First-principles data

cubic BaSrAl4 (space group F-43m), K_Sr center, 1 in 4
functional: r2SCAN+SOC
density of states within about 0.4 eV of the Fermi level: 0.486 states/eV per atom